DFT results

Formula & Symmetry & System & Method & Remark & Result \\
\hline
As4Se5 & P21/m & at 1.5 GPa & MACE-MPA-0+D3(BJ) (machine-learned potential) & without LO-TO splitting & highest zone-center phonon frequency 235 cm⁻¹ \\
tetragonal BaRhIrSi$_2$ & I$\bar{4}$m2 & - & r2SCAN+rVV10+SOC & - & density of states within about 0.2 eV of the Fermi level 0.222 states/eV per atom \\
tetragonal Nb$_2$Ni & I4/mcm & +0.8% equibiaxial strain in (100) & HSE06 & - & density of states within about 0.2 eV of the Fermi level 0.860 states/eV per atom; energy relative to the unstrained cell 1.622 meV/atom; mean in-plane stress, positive in tension 2.064 GPa \\
monoclinic In$_6$PSb$_3$As$_2$ & C2 & - & PBE0 & - & computed band gap 0.9 eV \\
rhombohedral In$_2$Al$_3$As$_3$Bi$_2$ & R3m & - & PBEsol & - & volume 28 Å³ per atom \\
K2CdZnF6 & Fm-3m & - & GW (G0W0@PBE) & - & computed smallest direct gap 6.504 eV \\
rhombohedral V$_6$Nb & R$\bar{3}$ & at the lattice parameters of Ta$_6$Nb & HSEsol & - & computed band gap 0.0 eV \\
Sc2TiAlO & P4/mmm & - & WC & doubtful: it includes the strain energy of another functional's geometry & formation energy -1.4 eV per atom \\